Q: What does r2SCAN meta-GGA give for Hf2Co3Si4 (space group Pbcn)?
A: The density of states at the Fermi level with spin-orbit coupling is 0.50 per eV per atom and the atomization energy per atom with SOC is 5.65 eV atom⁻¹.

Task: estimate the r2SCAN meta-GGA result for intermetallic Cu4ZnSn (space group F-43m).
Answer: density of states at the Fermi level with spin-orbit coupling 0.20 per eV per atom

Task: estimate the r2SCAN meta-GGA result for Ir3Ga (space group Imm2).
Answer: density of states at the Fermi level with spin-orbit coupling 0.75 per eV per atom

Q: What does r2SCAN meta-GGA give for HfTiAuN (space group Cmcm)?
A: The density of states at the Fermi level with spin-orbit coupling is 0.29 per eV per atom.

Task: estimate the r2SCAN meta-GGA result for intermetallic CaPdAgAu (space group I-4m2).
Answer: density of states at the Fermi level with spin-orbit coupling 0.25 per eV per atom

Q: What does r2SCAN+rVV10 give for the strontium zinc antimonide SrZnSb2 (space group P4/nmm)?
A: The density of states at the Fermi level with spin-orbit coupling is 0.13 per eV per atom.

Task: estimate the r2SCAN meta-GGA result for TmPdSn (space group P-62m).
Answer: density of states at the Fermi level with spin-orbit coupling 0.33 per eV per atom

Q: What does r2SCAN meta-GGA give for intermetallic HfPdZn2 (space group F-43m)?
A: The density of states at the Fermi level with spin-orbit coupling is 0.37 per eV per atom.

Q: What does r2SCAN meta-GGA give for the yttrium platinum silicide Y2Pt12Si7 (space group P-3)?
A: The density of states at the Fermi level with spin-orbit coupling is 0.26 per eV per atom and the atomization energy per atom with SOC is 5.80 eV atom⁻¹.

Task: estimate the r2SCAN meta-GGA result for Sr2MgNi4Sn3 (space group P-4m2).
Answer: density of states at the Fermi level with spin-orbit coupling 0.65 per eV per atom

Q: What does r2SCAN meta-GGA give for BaIr3Ga2 (space group P6/mmm)?
A: The density of states at the Fermi level with spin-orbit coupling is 0.58 per eV per atom.

Task: estimate the r2SCAN meta-GGA result for intermetallic Mg3Pt2Ag (space group P4/mmm).
Answer: density of states at the Fermi level with spin-orbit coupling 0.25 per eV per atom

Task: estimate the r2SCAN meta-GGA result for VPt8 (space group I4/mmm).
Answer: density of states at the Fermi level with spin-orbit coupling 1.04 per eV per atom and atomization energy per atom with SOC 5.37 eV atom⁻¹

Q: What does r2SCAN+rVV10 give for the lithium barium protactinium telluride LiBaPaTe3 (space group P21/m)?
A: The density of states at the Fermi level with spin-orbit coupling is 0.11 per eV per atom.

Task: estimate the r2SCAN meta-GGA result for intermetallic Ir5CuGa4 (space group P4/mmm).
Answer: density of states at the Fermi level with spin-orbit coupling 0.27 per eV per atom

Task: estimate the r2SCAN meta-GGA result for PdAgAu2Sn6 (space group P21/c).
Answer: density of states at the Fermi level with spin-orbit coupling 0.40 per eV per atom

Task: estimate the r2SCAN meta-GGA result for HfZrCoSi2 (space group C2/m).
Answer: density of states at the Fermi level with spin-orbit coupling 0.36 per eV per atom and atomization energy per atom with SOC 5.98 eV atom⁻¹

Task: estimate the r2SCAN meta-GGA result for intermetallic LaIrPdSn2 (space group P21/m).
Answer: density of states at the Fermi level with spin-orbit coupling 0.56 per eV per atom

Task: estimate the r2SCAN meta-GGA result for intermetallic YSc5Pt6 (space group Cmmm).
Answer: density of states at the Fermi level with spin-orbit coupling 0.55 per eV per atom and atomization energy per atom with SOC 5.84 eV atom⁻¹

Task: estimate the r2SCAN meta-GGA result for Ca5Ir (space group Pnma).
Answer: density of states at the Fermi level with spin-orbit coupling 0.64 per eV per atom and atomization energy per atom with SOC 3.02 eV atom⁻¹

Q: What does r2SCAN meta-GGA give for the lanthanum cobalt iridium phosphide LaCoIrP2 (space group I-4m2)?
A: The density of states at the Fermi level with spin-orbit coupling is 0.55 per eV per atom and the atomization energy per atom with SOC is 5.34 eV atom⁻¹.

Task: estimate the r2SCAN meta-GGA result for intermetallic La5In2Bi (space group I4/mcm).
Answer: density of states at the Fermi level with spin-orbit coupling 0.89 per eV per atom

Task: estimate the r2SCAN meta-GGA result for intermetallic Ta2Ni2Ga (space group Cmmm).
Answer: density of states at the Fermi level with spin-orbit coupling 0.56 per eV per atom

Task: estimate the r2SCAN meta-GGA result for intermetallic Ba2In4Ga3Sn (space group P-4m2).
Answer: density of states at the Fermi level with spin-orbit coupling 0.24 per eV per atom